tau-Ta2Ni21B6, dilute substitutional oxygen on the boron site; DFT-r2SCAN (remark: with a chemical potential of -1.04 eV for the replaced atom); ΔH_sol (elemental solute reference): 0.20 eV
cubic Al1 Co2 Fe1 [Fm-3m, No. 225], dilute solid solution of yttrium; DFT-r2SCAN (remark: it replaces Fe; with a chemical potential of -0.5 eV for the replaced atom); ΔH_sol (elemental solute reference): 1.76 eV
Y2Ir2O7 [Fd-3m], dilute Pt solute; DFT-r2SCAN (remark: it replaces Ir; with a chemical potential of -0.79 eV for the replaced atom); ΔH_sol (elemental solute reference): -0.51 eV
tetragonal Zr2Cu, dilute solid solution of silicon; DFT-r2SCAN (remark: it replaces Cu; with a chemical potential of -0.38 eV for the replaced atom); ΔH_sol (elemental solute reference): -1.23 eV
MnPt [P4/mmm], dilute P solute; DFT-r2SCAN (remark: it replaces Mn; with a chemical potential of -1.23 eV for the replaced atom); ΔH_sol (elemental solute reference): 1.20 eV
C49 ZrSi2, dilute solid solution of zinc; DFT-r2SCAN (remark: it replaces Si; with a chemical potential of -0.01 eV for the replaced atom); ΔH_sol (elemental solute reference): 0.07 eV
NbO [Pm-3m], dilute Al solute; DFT-r2SCAN (remark: it replaces Nb; with a chemical potential of -0.38 eV for the replaced atom); ΔH_sol (elemental solute reference): 0.48 eV
antiperovskite Ti3AlN, dilute solid solution of gold; DFT-r2SCAN (remark: it replaces Al; with a chemical potential of -0.78 eV for the replaced atom); ΔH_sol (elemental solute reference): -1.47 eV
rhombohedral Bi, dilute solid solution of gallium; r²SCAN+rVV10 (remark: it replaces Bi); ΔH_sol (elemental solute reference): 0.65 eV; heat of solution ΔH_sol at the solubility limit: 0.65 eV; relaxation volume ΔV_rel: -15.8 Å³ per solute atom
orthorhombic Cu2 Ge1 S3 [Imm2, No. 44], dilute solid solution of phosphorus; DFT-r2SCAN (remark: it replaces S; with a chemical potential of -0.6 eV for the replaced atom); ΔH_sol (elemental solute reference): -0.24 eV
orthorhombic Al1 Hf2 Si2 [Immm, No. 71], dilute solid solution of selenium; DFT-r2SCAN (remark: it replaces Si; with a chemical potential of 0.0 eV for the replaced atom); ΔH_sol (elemental solute reference): 1.46 eV
cubic Ti1 W3 [Fm-3m, No. 225], dilute solid solution of manganese; DFT-r2SCAN (remark: it replaces W; with a chemical potential of -0.11 eV for the replaced atom); ΔH_sol (elemental solute reference): 0.10 eV
tetragonal Si4 Zr5 [P41212, No. 92], dilute solid solution of niobium; DFT-r2SCAN (remark: it replaces Zr; with a chemical potential of -0.72 eV for the replaced atom); ΔH_sol (elemental solute reference): -0.77 eV
Nb3B4 [Immm], dilute O solute on B's site; DFT-r2SCAN (remark: with a chemical potential of -0.75 eV for the replaced atom); ΔH_sol (elemental solute reference): -1.21 eV
cubic TiC, dilute solid solution of gold; DFT-r2SCAN (remark: it replaces C; with a chemical potential of -0.93 eV for the replaced atom); ΔH_sol (elemental solute reference): 3.77 eV
hexagonal Al3 C5 Hf3 [P63/mmc, No. 194], dilute solid solution of vanadium; DFT-r2SCAN (remark: it replaces Hf; with a chemical potential of -2.23 eV for the replaced atom); ΔH_sol (elemental solute reference): -0.17 eV